* SrCdGe (Pnma), r2SCAN structure, axes b < a < c: HSE06 + Boltzmann transport with a constant mean free path (remark: the same calculation in r2SCAN missed its lab check; its Fermi surface is small, so slight doping could change this greatly; the mean Hall coefficient's sign depends on the scattering that is assumed) ordinary weak-field Hall coefficient at 295 K (negative if electron-like) (field along a) -115 ×10⁻¹⁰ m³/C, ordinary weak-field Hall coefficient at 295 K (negative if electron-like) (field along b) -47.4 ×10⁻¹⁰ m³/C, ordinary weak-field Hall coefficient at 295 K (negative if electron-like) (field along c) -6.38 ×10⁻¹⁰ m³/C, ordinary weak-field Hall coefficient at 295 K (negative if electron-like) (averaged over directions) -56.4 ×10⁻¹⁰ m³/C
* interstitial Cu inside the layer in free-standing monolayer 2H-MoTe2: r²SCAN+rVV10 (remark: not checked against measurements) binding energy of the free neutral atom to the sheet (positive if bound) 2.17 eV
* polar orthorhombic (Pca21) HfO₂ with Ni on 6.25% of the cation sites and compensating vacancies on 3.12% of the O sites, stress-free, one quasi-random Hf30Ni2O62 cell: r²SCAN+rVV10 mean static permittivity (at fixed strain) 20.5, static permittivity along the long axis a (at fixed strain) 18.3, static permittivity along b (at fixed strain) 21.3, static permittivity along the polar axis c (at fixed strain) 21.9
* clean NiAl(110), surface Al atom (bonded to 6 Ni and 4 Al, and to Cl of the adsorbate; level with the adsorbate-free surface's top heavy atom) beside reacted SiMeCl3 (split into CH3Cl2Si (on Ni) and Cl (on Al and Ni)), coverage 1.08 per nm²: RPBE ΔSCF on r²SCAN+rVV10 geometries (remark: its lab check passed, but had no case like this; its calibration, in a metal, may not carry over; other products may be lower) core-level Al 2p3/2 binding energy (from the Fermi level, calibrated to one measured line) 72.96 eV
* substitutional N at the O site in amorphous In₂O₃, at an O site originally bonded to In at 2.17 Å, In at 2.18 Å, In at 2.29 Å, In at 2.37 Å: DD-PBE0 (remark: a learned potential made the glass; not checked against measurements, and a related check on crystals missed; a single hole may be bound too weakly; one site in one model) transition level below conduction band (+1/0) 0.02 eV, transition level below conduction band (0/-1) 0.13 eV, transition level above valence band (+1/0) 2.59 eV, transition level above valence band (0/-1) 2.48 eV
* Hf₀.₅Zr₀.₅O₂ (Pca2₁) doped with Ce at 6.25% of the cation sublattice, (001) film at -1% biaxial strain, one quasi-random Hf15Zr15Ce2O64 cell, single domain, axis 1 the long one and 3 along the polarization as counted from fluorite: DFT (r2SCAN) (remark: not checked against measurements) piezoelectric constant d33,f of a clamped film (along its normal) -2.79 pm/V
* gaseous LaCp2(SH): PBE0-D3(BJ) shortest La-C distance (centre to ligand) 2.759 Å, longest La-C distance (centre to ligand) 2.808 Å, La-S distance (centre to ligand) 2.733 Å, intrinsic atomic orbital charge on the central La 1.10 e, Bader charge on the central La 1.89 e
* beta-Si3N4 (P63/m), interstitial Ir, net spin 0 μB at charge +3 and 1 μB at charge +2: DD-r²SCAN (remark: such values missed their lab check) vertical emission energy if radiative (electron capture at charge +3) 4.88 eV, vertical photoionization energy (hole release from charge +3) 2.07 eV
* I-exchanged Si(100)-(2×1):H (one H per dimer atom) with 0.8 H per nm² converted to I, reaction H(surface) + HI(g) → I(surface) + H2(g), 1.18 nm² cell: rev-vdW-DF2//r²SCAN+rVV10 (remark: r2SCAN+rVV10 missed its lab check on metals) mean reaction energy (from zero up to this coverage) -0.96 eV
* NiSi(010) (clean surface, Pnma indexing, b = shortest axis), O atom (bonded to C, and to Si of the surface) of intact adsorbed CF3COOH, coverage 0.89 per nm²: PBEsol ΔSCF on r²SCAN+rVV10 geometries (remark: not checked against measurements; the thin slab distorts; the surface is metastable, as it has a lower form; at best metastable, as a reacted form is lower) core-level O 1s binding-energy shift (relative to O bonded to C in gaseous CF3COOH, after adding the adsorbate-free surface's work function) -2.75 eV
* near-interfacial V_O defect containing 2 added H atoms, a-Al₂O₃ on a-InGaZnO₄, 6.4 Å into the amorphous InGaZnO4 from interface 1: HISS (remark: one site in one model; includes a wider rearrangement of the stack; not checked against measurements) binding energy (positive if bound) relative to 2 free H atoms (Fermi level at the CBM of amorphous InGaZnO4) 5.50 eV
* Ru (P6₃/mmc, No. 194), Mo solute atom at the (0001) surface, unreconstructed, with the A step (close-packed, with a square microfacet), on the vicinal (01-19) surface with terraces 10.5 Å wide on average, between A and B steps in turn, one Mo per 8.1 Å of step, with Mo in place of a top-layer Ru atom in the terrace's middle: DFT (PBEsol) (remark: converged only to about 0.04 eV) change in the work function from the clean surface's -0.01 eV
* aqueous cleavage of the Si-N bond of Si(NH2)3-NHSiH3 (a cluster model of silicon nitride) by NH2OH (by its O), 3 further explicit waters, etchant at 1 mol/L, associative path: ωB97M-V/C-PCM//B3LYP-D4 (remark: this method missed its lab check; ωB97M-V's Si-N barriers are far below those from measured etch rates) Gibbs energy barrier at 25 °C (largest rise from the reactants or any minimum reached first) 88.1 kJ/mol, log10 of the Eyring rate per bond in s⁻¹ (25 °C, 1 mol/L of etchant) -2.6
* O vacancy near the amorphous Al₂O₃/amorphous SiO₂ interface, 3.0 Å into the amorphous SiO2 from interface 2, at a site bonded to 2 Si: hybrid DFT (HSE06) (remark: one site in one model; a metastable level; not converged with the cell's size; this method missed its lab check; includes rebonding) vertical level above valence band of amorphous Al2O3 (charge +1 to +2) 0.33 eV, relaxation energy after the vertical transition (charge +1 to +2) 2.05 eV, mass-weighted displacement ΔQ between the charge states (+2/+1) 10.4 amu^½ Å
* OH-terminated amorphous SiO₂ (4.1 OH nm⁻²), reaction O-H* + Ru(EtCp)2 → O-Ru(EtCp)* + EtCpH (Ru(EtCp)2 = bis(ethylcyclopentadienyl)ruthenium) at a full inhibitor layer of hexamethyldisilazane (bound by SiMe3(NHSiMe3) + H* → SiC3H9* + SiC3H11N; 2.8 per nm²), less one molecule per cell,, 1.45 nm² cell, gas at 10 Pa: transition-state theory on HSE06-D3(BJ)//r²SCAN+rVV10 (remark: not checked against measurements; one patch of a glass that a learned potential made; the slab has a lower form; with estimated vibrations) log10 of the net rate per site in s⁻¹, ignoring competing reactions (150 °C) -25.1, log10 of the net rate per site in s⁻¹, ignoring competing reactions (250 °C) -21.0, log10 of the net rate per site in s⁻¹, ignoring competing reactions (350 °C) -18.1
* atomic C adlayer on N-terminated ε-TaN(101̄1), 1.12 nm² cell: RPBE//rev-vdW-DF2 (remark: not checked against measurements) mean formation energy per adsorbate (0.9 per nm², against CH4(g) and H2(g)) 1.99 eV, mean formation energy per adsorbate (3.6 per nm², against CH4(g) and H2(g)) 2.14 eV